DFT results

r²SCAN run on Ti4NiCd4 in I4/mmm, tetragonal, (210) facet finished: specific surface energy = 1.33 J m⁻²
r2SCAN+U run on MnTi3GeO10 in C2/m finished: ΔH_f = -2.69 eV/atom
r2SCAN+rVV10 run on Ta2Co2GaSb in Pmc2_1, orthorhombic finished: volume per atom = 15.2 Å³ per atom
r2SCAN+rVV10 run on ZrNb2Cl6 in P-1, triclinic finished: ΔH_f = -1.68 eV/atom
r2SCAN+rVV10 run on SrCaHf2O6 in Pmc2_1, orthorhombic, (100) facet finished: ionisation energy = 5.13 eV
the study of a defect (r2SCAN+rVV10, against HSE06's band edges, with one trapped carrier's self-interaction removed) run on MgSnN2 in Fd-3m, Al on Sn's site finished: defect formation energy for a midgap Fermi level, minimized over the allowed atomic chemical potentials = 0.80 eV
r2SCAN+rVV10 run on Bi2Se2S in Pnma, orthorhombic finished: volume per atom = 27.0 Å³ per atom
r²SCAN run on CsNb16V9Cr12Si6Sb2 in P-6m2, hexagonal finished: net magnetization = 0.00 μB/atom
r²SCAN run on Ta2NbW6Os in P4/mmm, (111) surface finished: specific surface energy = 3.38 J m⁻²
r²SCAN run on Sc3Zr4Ir4Cu3Sn3Sb4 in C2, monoclinic finished: ΔH_f = -0.85 eV/atom
r²SCAN run on Ni6Ge2B in P-62m, hexagonal, (21-30) facet, spin-paired calculation finished: specific surface energy = 1.95 J m⁻²
r²SCAN run on Lu2Mg2Ga2HfGeO12 in Ibca, orthorhombic, (101) facet finished: specific surface energy = 1.61 J m⁻²
HSE06 run on Rh6In3BiS4 in C2/c, monoclinic, spin-paired calculation finished: calculated minimum direct energy gap = 0.27 eV, crystal density = 8.61 g/cm^3
r²SCAN run on K4Sc14S21 in Cm, monoclinic finished: volume per atom = 22.9 Å³ per atom
r²SCAN run on ordered Ta0.8Nb0.2Re in R-3m, rhombohedral, (10-11) facet finished: work function Φ = 3.95 eV
r²SCAN run on YNb2C3 in C2/m, monoclinic finished: net magnetization = 0.00 μB/atom
r2SCAN+rVV10 run on CaAlGeN3 in Cc, monoclinic finished: ΔH_f = -1.15 eV/atom
r²SCAN run on Ca2ScO3 in Immm finished: volume per atom = 12.6 Å³ per atom
r2SCAN+D4 run on ordered Hf1.5Ti0.5Po in Pmma, orthorhombic finished: bulk elastic modulus = 45 GPa
r²SCAN run on Ta3Si in P42/n, dilute Al solute finished: enthalpy of solution of Al substituting for Si = -0.39 eV, solution energy of Al on the Si site at saturation = 0.53 eV, misfit volume of substitutional aluminum on the silicon sublattice = 3.1 Å^3
r²SCAN run on cubic zirconium nitride finished: crystal density = 7.25 g/cm^3, cohesive energy = 7.18 eV/atom, DOS at the Fermi level = 0.325 per eV per atom; vs experimental value: density 7.35 g/cm³ (cubic, theoretical density), cohesive energy 335 kcal/mol
r²SCAN run on CaCdBe2F8 in I-4m2, (110) surface finished: specific surface energy = 0.59 J m⁻²
r2SCAN+rVV10 run on CdAl4As2Se4 in C222, orthorhombic finished: ΔH_f = -0.81 eV/atom
r2SCAN+D4 run on As2Te3 in P21/c finished: G-modulus = 11 GPa, E-modulus = 28 GPa
HSE06 run on La5Sm3O12 in P3m1, trigonal (remark: 4f levels left out) finished: calculated minimum direct energy gap = 5.48 eV, calculated band gap including spin-orbit coupling = 5.27 eV
r2SCAN+U run on NiPtO3 in P21/c, (001) surface, on: cation (remark: with the H2O split) finished: H2O adsorption energy at a metal or metalloid cation site = -1.83 eV, relative energy of adsorption ΔE_ad(H2O) − ΔE_ad(NH3) at a surface metal or metalloid ion = 0.45 eV
r²SCAN run on Ca3Si8H in R-3m, rhombohedral finished: bulk elastic modulus = 70 GPa
r²SCAN run on Ti5Os8Ge3 in Pm-3m, cubic finished: calculated minimum direct energy gap = 0.17 eV
PBE0 run on Na2AcF5 in Cmcm, orthorhombic finished: ΔH_f = -3.52 eV/atom
r²SCAN run on Ta2Ru2SnTe in I-42d finished: volume per atom = 19.5 Å³ per atom
an optimally tuned hybrid (PBE-based, with a spin-orbit correction) run on ordered Mg0.75Zn0.25O in C2/m, monoclinic finished: calculated energy difference ΔE_g between the smallest direct and fundamental band gaps using the optimally tuned (OT) hybrid = 0.00 eV
r²SCAN run on Pr3Ru4Ge13 in Pm-3n, cubic, (210) facet finished: specific surface energy = 1.07 J m⁻²